Calculated properties

Cd1 Mg2 S1 Se2 (No. 44) by r²SCAN => mean electron mass 0.21 electron masses
Ni1 Pt2 Ta1 (No. 139) by EAM (force field) (remark: doubtful: it relaxed to a cell whose proportions differ from the given one's by over 8%) => shear modulus (Hill average) 49.92 GPa, Young's modulus (Hill average) 138.9 GPa, elastic constant C11 256.8 GPa, elastic constant C12 226.4 GPa, elastic constant C13 187.3 GPa, elastic constant C33 227.4 GPa
Al6 Co4 Ni1 Rh1 (No. 44), uniaxial [001] strain of +0.5% by GGA-PBEsol => density of states within about 0.4 eV of the Fermi level 0.515 states/eV per atom, spin polarisation near the Fermi level 5.95 %, largest spin moment on one atom 0.188 μB, energy relative to the unstrained cell 0.232 meV/atom, uniaxial stress, positive in tension 1.221 GPa
Ga3 Nd1 Ni10 (No. 42) by GGA-PBE => volume 13 Å³ per atom
Pb3 Se3 Sn1 Te1 (No. 38), (001) plane strained biaxially by -1% by TASK => median energy of the optical transitions 3.152 eV
CSe2 (Pa-3), at 2 GPa by HSE => mean electron mass 1.33 electron masses
InAl2NAs2 (P3m1) by PET-OMat-S (machine-learned potential) => volume 21 Å³ per atom
Ba1 Co1 O6 Sr1 V1 (No. 216) by AM05 => volume 11 Å³ per atom
Co1 Mo2 (No. 140) by HSE => bulk modulus 293 GPa
Ca2UAs2O10 (C2/m) by PBEsol+U (remark: doubtful) => hole mass (harmonic mean over directions) 3.194 m_e
Al3 Ga2 P8 Sc3 (No. 35) by GGA-PBEsol => mean electron mass 0.35 electron masses
Al12 Ta3 W1 (No. 71) by SevenNet-l3i5 (machine-learned potential) => volume 16 Å³ per atom